First-principles data

| Crystal | Symmetry | System | Theory | Mean distance from N to 3 In neighbours (for the defect's N) [Å] |
|---|---|---|---|---|
| bixbyite indium(III) oxide | Ia-3, #206 | nitrogen–vacancy defect pair (N_O–Vac_O), defect charge +1, C1 point symmetry | PBEsol at r²SCAN's lattice | 2.126 |